Calculated properties

According to r2SCAN, trigonal CsPbLaF6 [P3, #143] has an ion-clamped dielectric constant (r²SCAN) of 2.82.

According to r2SCAN, delta-AuSn has a net magnetic moment μ of 0.0 Bohr magnetons per atom.

According to r2SCAN+rVV10, monoclinic Ga2Te2Se [Cc, #9] has a heat of formation of -0.5 eV/atom.

According to rev-vdW-DF2, tetragonal Ga2TeS2 [I41md, #109] has a net magnetic moment μ of 0.0 Bohr magnetons per atom.

According to r2SCAN, CsNaHfTe3 [Cmcm] has an ion-clamped dielectric constant (r²SCAN) of 8.32.

At the r2SCAN level, the tetragonal SrCdZn2O4(110) surface [I-42m, #121] shows a surface energy of 0.6 J/m^2.

At the r2SCAN level, the monoclinic ordered CaSiSb1.5P0.5(101) surface [C2, #5] shows a surface energy of 0.5 J/m^2.

According to r2SCAN, tetragonal magnesium germanium nitride [I-42d, #122] has a max. principal κL (300 K, BTE, r2SCAN) of 70.88 W/m·K.

According to HSE06, rhombohedral CdIn4P4S [R3m, #160] has a calculated E_gap of 1.2 eV.

At the r2SCAN, with PBEsol's ε∞ level, GdAgTe2 [P-421m] shows a static εr of 21.

At the r2SCAN's bands fitted to HSE06's (with spin-orbit coupling) level, monoclinic Ba3P14 [P21/c, #14] shows a HSE06+SOC band gap of the bands used of 2.44 eV.

At the r2SCAN level, orthorhombic In5Se5Br [Pmn21, #31] shows a max. principal κL (300 K, BTE, r2SCAN) of 0.63 W/m·K.